## interstitial Si near the interface of SiO2 on Si(001) (model 3), 2.3 Å into the amorphous SiO2 from interface 1, bonded to 2 O + 2 Si at charge +2, bonded to 3 Si at charge -2, Fermi level at the VBM of Si, against Si
r2SCAN meta-GGA results
remark: one site in one model; includes a wider rearrangement of the stack; the defect moves or rebonds away from this site; its depth differs with its charge; not checked against measurements
formation energy (q = +2): 2.27 eV
formation energy (q = +1): 2.12 eV

## cyclo-C(O)CH$_2$CH$_2$CHCHCH$_2$CH$_2$CH adsorbed on Pt(111)
rev-vdW-DF2 results
remark: this method missed its lab check
ΔE$_f$ (vs. H$_2$O(g), CH$_4$(g), H$_2$(g)): 6.88 eV